Calculated properties

Formula; Space group; System; Functional; Remark; Result
clean (110) surface of molybdenum; -; "band of the in-plane vibration of H bonded to three Mo (mixed with the up-and-down vibration of H bonded to three Mo; the higher in wavenumber of 2 such; one mode per cell) at the reacting site before the step OMe* + H* → MeOH (earlier: MeOH dissociates at a bond to H), 1.1 nm² supercell"; DFT-PBEsol; such values missed their lab check in r2SCAN+rVV10; harmonic frequency ω 855 cm⁻¹
α-cristobalite SiO2(101) with 4.9 single silanols per nm²; -; "band of the O-C stretch of CH2 bonded to C and O (mixed with the skeletal bend at CH2 bonded to C and O; rock of CH2 bonded to C and O; the lower in wavenumber of 2 such; one mode per cell) at the reacting site after the step O-HfCl3* + glycol → O-HfCl2(OCH2CH2OH)* + HCl (earlier: HfCl4 binds at O-H and loses Cl as HCl), 1.6 nm² cell"; r²SCAN+rVV10; "such values missed their lab check in r2SCAN+rVV10; the product may have lower forms"; harmonic frequency ω 1024 cm⁻¹
hydroxylated monoclinic HfO2(-111) with terminal and bridging OH densities of 2.3 and 2.3 nm⁻² respectively; -; "band of the bend of OH bonded to two Hf (the higher in wavenumber of 2 such; one mode per cell) at the reacting site before the step O-H* + InMe3 → O-InMe2* + CH4, 1.3 nm² supercell"; r²SCAN+rVV10; such values missed their lab check in r2SCAN+rVV10; "harmonic frequency ω 1088 cm⁻¹; harmonic vibrational frequency upon H-to-D isotopic substitution 789 cm⁻¹"
clean (0001) surface of ruthenium; -; band of the umbrella of CH3 bonded to C (2 modes per cell) at the reacting site after the step ZnEt2 → ZnEt* + Et*, 1.0 nm² supercell; rev-vdW-DF2; "such values missed their lab check in r2SCAN+rVV10; the product may have lower forms"; harmonic band position averaged over modes with intensities as weights 1357 cm⁻¹
Si0.5Ge0.5(100)-(2×1), with one H on each dimer atom; -; "band of the rock of CH3 bonded to C (mixed with the rock of CH2 bonded to C and N; one mode per cell) at the reacting site after the step Si-H* + Hf(NEtMe)4 → Si-Hf(NEtMe)3* + HNEtMe, 1.2 nm² cell"; rev-vdW-DF2; "one random arrangement of the alloy; the product may have lower forms"; harmonic frequency ω 771 cm⁻¹
zinc-blende InP; F-43m; vacancy of P next to interstitial H, charge 0, C2v symmetry, local vibrational mode: the 3rd highest of 3, a bend or wag of H across its bonds to In and In; DFT (r2SCAN); "the cell may be too small; may depend on the cell's size and k-points"; "harmonic frequency ω 598 cm⁻¹; harmonic wavenumber with deuterium substituted for the hydrogen atom of the defect 430 cm⁻¹"
(111)-oriented silicon with hydrogen surface termination outside the reaction site; -; band of the symmetric Si-H stretch of SiH2 bonded to Cl and Si (one mode per cell) at the reacting site after the step SiH2Cl2(g) → SiH2Cl* + Cl* (at two neighbouring top atoms (bare Si and bare Si)), 1.2 nm² supercell; rev-vdW-DF2; the product may have lower forms; harmonic frequency ω 2131 cm⁻¹
wurtzite AlN; -; N_i–H_i, charge +1, C1 symmetry, local vibrational mode: the 2nd highest of 4, a bend or wag of H across its bond to N; PBEsol at r²SCAN's lattice; -; harmonic frequency ω 1476 cm⁻¹
a-InGaZnO4 terminated by OH at an areal density of 6.9 nm⁻²; -; "band of the scissor of SiH2 bonded to N and O (mixed with the C-C stretch of CH3 bonded to C; one mode per cell) at the reacting site before the step O-SiH2(NEt2)* + H2O → O-SiH2(OH)* + HNEt2 (earlier: SiH2(NEt2)2 binds at O-H and loses NEt2 as HNEt2), 1.2 nm² supercell"; r²SCAN+rVV10; "such values missed their lab check in r2SCAN+rVV10; one small patch, and a learned potential made the glass"; harmonic frequency ω 924 cm⁻¹
ordered Hf0.5Zr0.5O2; Pc, No. 7; Y_Zr–C_O, polar orthorhombic phase, Hf and Zr in alternate (001) planes, charge +1, at a 3-fold site of O, C1 symmetry, local vibrational mode: the only one; DFT (r2SCAN); its lab check passed, but had no case like this; "harmonic frequency ω 915 cm⁻¹; vibrational frequency in the harmonic approximation with the defect's C labelled as ¹³C rather than ¹²C 889 cm⁻¹"
Ir(111), with a quarter layer of O in fcc hollows (2×2); -; "band of the scissor of CH2 bonded to two C (the higher in wavenumber of 2 such; one mode per cell) at the reacting site after the step Ru(EtCp)2 → C14H17Ru* + H* (Ru(EtCp)2 dissociates at a C-H bond of an ethyl's CH3), 1.0 nm² cell"; rev-vdW-DF2; "such values missed their lab check in r2SCAN+rVV10; the product may have lower forms"; harmonic frequency ω 1400 cm⁻¹
hexagonal La2O3; P-3m1; Si on La's site next to interstitial H, charge -2, C1 symmetry, local vibrational mode: the highest of 5; RPBE at r²SCAN's lattice; the structure may be metastable in r2SCAN; harmonic frequency ω 1053 cm⁻¹